r²SCAN run on low kalsilite (AlKSiO4) finished: net spin moment = 0.0 μ_B/atom